{"formula": "gas-phase TS for protolytic formation of RuOF₃I from RuOF₄ and HI with release of HF", "case": "on the singlet surface", "xc": "ωB97X-D3(BJ)", "interatomic distance R(H-F) of the incipient bond [angstrom]": 1.52, "MBO(H···F) for the bond being formed": 0.13}
{"formula": "gas-phase TS connecting RuOF₄ + (CH₃)₂NNH₂ with RuO(CH₃N(CH₃)NH)F₃ + HF by protolysis", "case": "on the singlet surface", "xc": "ωB97X-D3(BJ)", "interatomic distance R(H-F) of the incipient bond [angstrom]": 1.18, "MBO(H···F) for the bond being formed": 0.46}